ferroelectric LiTaO3 by r2SCAN+rVV10 → density 7.53 g/cm^3, E_hull (compound itself excluded from the hull) -38 meV atom⁻¹, E_coh 6.68 eV atom⁻¹; vs experiment: density = 7.45 g/cm³ (3m, single crystal)
bismuth zirconium oxide (BiZr2O2) in I4/mmm, #139 by r2SCAN, with independent particles → extinction coefficient k of the film at 193 nm 1.63, n (film, λ = 193 nm) 1.49, thickness needed to block 193 nm light to OD 3 67 nm
NaMn2Mo2O10H3 in C2/m by r2SCAN+U → cell volume per atom 11.9 A^3/atom
titanium indium aluminum nitride (Ti4InAlN2) in Pmma, #51 by r²SCAN → shear elastic modulus 113 GPa, E-modulus 274 GPa
(0001)-oriented Nd2CF2 surface in P-3m1, #164 by r2SCAN+rVV10 → surface energy σ 0.56 J m-2
Hg2GeSiAs4 in I-4, #82 by GGA-PBEsol → shear elastic modulus 31 GPa, E-modulus 79 GPa
Ruddlesden–Popper Sr3Ti2O7 by r2SCAN+U → four-phonon scattering fraction for heat-carrying modes at room temperature from the Boltzmann transport equation with r2SCAN+U 13.5 %
praseodymium phosphide (PrP2) in P21/c, #14 by r2SCAN+rVV10 → formation energy from the elements -1.21 eV atom⁻¹
Ti6CO2 in P-31m, #162 by r²SCAN → incompressibility 196 GPa
osmium germanide (Os2Ge3) in Pbcn, #60 by r2SCAN with the gap of HSE06, with independent particles → largest principal refractive index in the long-wavelength limit 4.45, Wemple–DiDomenico oscillator energy 3.5 eV
Ni2Pd3 in C2/c by GGA-PBEsol → average transport spin polarization P (phonon scattering only) 77 %, maximum spin polarization of the phonon-limited current over all directions 82 %, magnitude of the mean phonon-limited current spin polarization 77 %, e-ph-limited resistivity at room temperature, minimised over current direction 2.63 μΩ-cm
Ca2V2O7 in P-1 by r²SCAN → static dielectric constant ε_0 13.6
inverse spinel FeGa2O4 in Imma, #74 by r2SCAN+U → cell volume per atom 10.4 A^3/atom
monoclinic Ba2BiTaO6 by r2SCAN0 → high-frequency dielectric constant 4.59, frequency of the lowest-lying optic mode at the zone centre 54 1/cm, highest zone-centre phonon wavenumber with the longitudinal-optical (LO) correction 809 1/cm
Sr2MnS3 in Pnma by r2SCAN+rVV10 → shear elastic modulus 31 GPa, E-modulus 78 GPa
Sc-Co-Cu-Sn compound Sc2CoCuSn2 in P3m1, #156 by r2SCAN+rVV10, for the best-conducting or the mean polarisation (remark: above a zero of ε1 at 0.52 eV that is too damped to count) → lowest plasmon resonance energy (max-conductivity or avg. polarization) 14.91 eV
magnesium ruthenium silicide (Mg2RuSi2) in C2/m, #12 by r2SCAN with the coupling to phonons → γ (r2SCAN) 5.91 mJ/(mol K²)
TaBSe in Cmcm, #63 by r2SCAN, intrinsic part, bands filled at 300 K → intrinsic spin Hall conductivity calculated with r²SCAN -177 ħ/e S/cm, SHC for spin along the spin-current direction (r2SCAN) 149 ħ/e S/cm
Cs2TaCl4F2 in C2/m, #12 by HSE06 → theoretical band gap 2.49 eV
Sb2O(SO4)2 in P41212 by HSE06 → theoretical band gap 5.66 eV
neodymium indium niobium oxide (Nd2InNbO7) in Imma, #74 by the Bethe-Salpeter equation (on r2SCAN's bands) → lowest singlet exciton binding energy from the Bethe–Salpeter equation 0.642 eV, singlet–triplet exchange splitting of the lowest exciton 81.1 meV, energy spacing from the lowest singlet exciton (S_1) to the first nondark one 66 meV, first bright exciton energy above S_1 93 meV
magnesium ruthenium oxide (MgRuO4) in P21/c, #14, double counting: following, bands: r2scan, kelvin: 600 by r2SCAN+DMFT at 600 K → sensitivity of the electrical resistivity to a factor-of-ten decrease in the assumed scattering rate 31 %, DMFT-calculated S²/ρ in the PM phase at 600 K 0.2 μW/(cm K²), κ_e(600 K) from paramagnetic DMFT 3.5 W m-1 K-1
Rb6Si10O23 in Amm2, #38 by r2SCANh (remark: without LO-TO splitting) → highest Γ-point phonon frequency 1166 1/cm
CaHfPt2 in Fm-3m by isotropic Eliashberg theory in r2SCAN → T_c obtained from the isotropic Eliashberg equations with the r²SCAN functional 1.3 K